DFT results

formula, case, functional, remark, result
amorphous HfO2 with 6.7 OH/nm², "reaction Hf(NMe2)4 → HfC8H24N4(H)* (in which the surface's O-H bond parts, with what it took from the surface in brackets; Hf(NMe2)4 = tetrakis(dimethylamido)hafnium) at a full inhibitor layer of trimethoxy(propyl)silane (bound by Si(nPr)(OMe)3 + H* → SiC5H13O2* + CH4O; 2.5 per nm²), at a gas pressure of 10 Pa, in a 1.19 nm² simulation cell", transition-state theory on HSE06-D3(BJ)//r2SCAN+rVV10, "not checked against measurements; an unconfirmed saddle; one patch of a glass that a learned potential made; the product can fall back, so it assumes a further step that takes 1 s; with estimated vibrations", "common logarithm of the net per-site reaction rate in s⁻¹ at 150 °C, competition from other reactions ignored -24.8; common logarithm of the net per-site reaction rate in s⁻¹ at 250 °C, competition from other reactions ignored -24.0; common logarithm of the net per-site reaction rate in s⁻¹ at 350 °C, competition from other reactions ignored -23.5"
"amorphous Al2O3 with 7.2 OH per nm², carrying the product of Mo(cht)(CO)3 → Mo(cht)(CO)2* + CO", "reaction Mo(cht)(CO)2* + H2 → Mo(cht)(CO)2(H2) (which leaves the surface), at a gas pressure of 10 Pa, in a 1.11 nm² simulation cell", transition-state theory on rev-vdW-DF2//r2SCAN+rVV10, not checked against measurements; one patch of a glass that a learned potential made; the slab has a lower form, "common logarithm of the net per-site reaction rate in s⁻¹ at 150 °C, competition from other reactions ignored -6.0; common logarithm of the net per-site reaction rate in s⁻¹ at 250 °C, competition from other reactions ignored -4.0; common logarithm of the net per-site reaction rate in s⁻¹ at 350 °C, competition from other reactions ignored -2.7; common logarithm of the net per-site reaction rate in s⁻¹ at 450 °C, competition from other reactions ignored -1.8"
clean copper (111) surface, "reaction Ru(tmm)(CO)3 → Ru(tmm)(CO)2* + CO* (Ru(tmm)(CO)3 = tricarbonyl(trimethylenemethane)ruthenium) at a full inhibitor layer of pivalic acid (bound by tBuCOOH → C5H9O2* + ½ H2; 3.4 per nm²), at a gas pressure of 10 Pa, in a 1.48 nm² simulation cell", transition-state theory on rev-vdW-DF2//r2SCAN+rVV10, "not checked against measurements; an unconfirmed saddle; the inhibitors move aside, over an unknown barrier; the product can fall back, so it assumes a further step that takes 1 s; with estimated vibrations", "common logarithm of the net per-site reaction rate in s⁻¹ at 150 °C, competition from other reactions ignored -29.4; common logarithm of the net per-site reaction rate in s⁻¹ at 250 °C, competition from other reactions ignored -26.2; common logarithm of the net per-site reaction rate in s⁻¹ at 350 °C, competition from other reactions ignored -24.1"
amorphous SiO2 with 4.1 OH/nm², "reaction [C4H7O2]* + HfCl4 → Cl* + [C4H7O2]HfCl3 at a full inhibitor layer of butanoic acid (bound by nPrCOOH + OH* → C4H7O2* + H2O; 3.4 per nm²), at a gas pressure of 10 Pa, in a 1.45 nm² simulation cell", transition-state theory on HSE06-D3(BJ)//r2SCAN+rVV10, not checked against measurements; an unconfirmed saddle; one patch of a glass that a learned potential made; the separated products may be too high; the slab has a lower form; with estimated vibrations, "common logarithm of the net per-site reaction rate in s⁻¹ at 150 °C, competition from other reactions ignored -6.0; common logarithm of the net per-site reaction rate in s⁻¹ at 250 °C, competition from other reactions ignored -2.4; common logarithm of the net per-site reaction rate in s⁻¹ at 350 °C, competition from other reactions ignored -0.5"
a-Si3N4 surface bearing 4.3 NH2 groups and 4.3 NH groups per nm², "reaction RuO4 → RuO4* (in which the surface's Si-N bond parts) at a full inhibitor layer of benzenethiol (bound by PhSH + NH2* → C6H5S* + NH3; 3.4 per nm²), at a gas pressure of 10 Pa, in a 1.16 nm² simulation cell", transition-state theory on rev-vdW-DF2//r2SCAN+rVV10, "not checked against measurements; from a constrained structure, not a true saddle; its edge-sharing tetrahedra may be unusually reactive; one patch of a glass that a learned potential made; the final products' energy is unknown; the slab has a lower form; with estimated vibrations", "common logarithm of the net per-site reaction rate in s⁻¹ at 150 °C, competition from other reactions ignored -33.3; common logarithm of the net per-site reaction rate in s⁻¹ at 250 °C, competition from other reactions ignored -26.8; common logarithm of the net per-site reaction rate in s⁻¹ at 350 °C, competition from other reactions ignored -22.3"
bare Ru(0001), "reaction Ru(cymene)(chd) → C16H21Ru* + H* (by C-H scission; Ru(cymene)(chd) = (1,3-cyclohexadiene)(p-cymene)ruthenium), 1.01 nm² cell, gas at 10 Pa", transition-state theory on optB88-vdW//r2SCAN+rVV10, r2SCAN+rVV10 missed its lab check on sticking probabilities; a higher saddle may lie on the way; assumes that the H is carried off; crowded by its periodic images; the adsorbed molecule has a nearly broken bond; with estimated vibrations, "common logarithm of the net per-site reaction rate in s⁻¹ at 150 °C, competition from other reactions ignored 2.4; common logarithm of the net per-site reaction rate in s⁻¹ at 250 °C, competition from other reactions ignored 3.9; common logarithm of the net per-site reaction rate in s⁻¹ at 350 °C, competition from other reactions ignored 4.1; common logarithm of the net per-site reaction rate in s⁻¹ at 450 °C, competition from other reactions ignored 4.0"
"Si(100)-(2×1), with one H on each dimer atom", "reaction Ge2H6 → GeH2(GeH3)* + H* (opening one of the surface's Si-Si bonds), 1.18 nm² cell, gas at 10 Pa", transition-state theory on optB88-vdW//r2SCAN+rVV10, r2SCAN+rVV10 missed its lab check on sticking probabilities, "common logarithm of the net per-site reaction rate in s⁻¹ at 150 °C, competition from other reactions ignored -19.3; common logarithm of the net per-site reaction rate in s⁻¹ at 250 °C, competition from other reactions ignored -15.4; common logarithm of the net per-site reaction rate in s⁻¹ at 350 °C, competition from other reactions ignored -12.8; common logarithm of the net per-site reaction rate in s⁻¹ at 450 °C, competition from other reactions ignored -10.8"
clean TiN(100), "reaction [C6H6N]* + Ru(C6H6)(chd) → [C6H6N]Ru(C6H6)* + chd (Ru(C6H6)(chd) = (benzene)(1,3-cyclohexadiene)ruthenium) at a full inhibitor layer of aniline (bound by aniline → C6H6N* + ½ H2; 4.5 per nm²), less one molecule per cell,, at a gas pressure of 10 Pa, in a 1.78 nm² simulation cell", transition-state theory on r2SCAN+rVV10, not checked against measurements; a spectator ligand has slipped on or left its metal; an unconfirmed saddle; its electronic state is in doubt; the separated products may be too high; with estimated vibrations, "common logarithm of the net per-site reaction rate in s⁻¹ at 150 °C, competition from other reactions ignored -22.2; common logarithm of the net per-site reaction rate in s⁻¹ at 250 °C, competition from other reactions ignored -18.2; common logarithm of the net per-site reaction rate in s⁻¹ at 350 °C, competition from other reactions ignored -15.4"